## otherwise H-covered Si(001)-(2×1) with SB steps (rebonded), reaction GaCl3(g) → GaCl2* + Cl* (dissociative adsorption) at two neighbouring rebonded atoms at a step's foot (bare Si and bare Si), slab model with a 4.73 nm² lateral cell
r2SCAN+rVV10 results
remark: not checked against measurements
overall reaction energy, from the separated reactants to the product: -3.08 eV